Task: estimate the HSE06 result for Al,Ce-codoped m-Hf0.5Zr0.5O2 (P21/c), 6.25% Al and 3.12% Ce per cation site, compensating V_O on 1.56% of O sites (relaxed lattice parameters and positions (zero stress), one Zr15Hf14Al2CeO63 SQS, no configurational averaging).
Answer: mean static permittivity (at fixed strain) 18.9, lowest principal static permittivity (at fixed strain) 16.4, middle principal static permittivity (at fixed strain) 20.0 and highest principal static permittivity (at fixed strain) 20.3

Task: estimate the LDA result for monoclinic HfO2, space group P21/c, with In on 12.5% and Ta on 12.5% of cation sites (relaxed lattice parameters and positions (zero stress), one Hf24In4Ta4O64 SQS, no configurational averaging).
Answer: mean static permittivity (at fixed strain) 18.4, lowest principal static permittivity (at fixed strain) 14.9, middle principal static permittivity (at fixed strain) 19.4 and highest principal static permittivity (at fixed strain) 20.9

Q: What does r2SCAN+rVV10 give for Zn-substituted polar orthorhombic ZrO2 with Zn on 3.12% of cation sites and 1.56% of the O sites vacant to compensate it (relaxed lattice parameters and positions (zero stress), one Zr31ZnO63 SQS, no configurational averaging)?
A: The mean static permittivity (at fixed strain) is 25.1, the static permittivity along the long axis a (at fixed strain) is 21.1, the static permittivity along b (at fixed strain) is 26.4 and the static permittivity along the polar axis c (at fixed strain) is 27.8.

Task: estimate the r2SCAN+rVV10 result for scandium-doped tetragonal Hf0.5Zr0.5O2 (space group P42/nmc) with Sc on 6.25% of its cation sites and compensating vacancies on 1.56% of its O sites (epitaxially strained to the (111) plane of the polar phase at 0% biaxial strain, in its own lowest-energy orientation, single Hf15Zr15Sc2O63 SQS) (remark: this method missed its lab check).
Answer: mean static permittivity (at fixed strain) 49.2, static permittivity normal to the film (at fixed strain, with its fourfold axis at about 55° to the film's normal) 51.5, lowest principal static permittivity (at fixed strain) 19.1, middle principal static permittivity (at fixed strain) 59.0 and highest principal static permittivity (at fixed strain) 69.5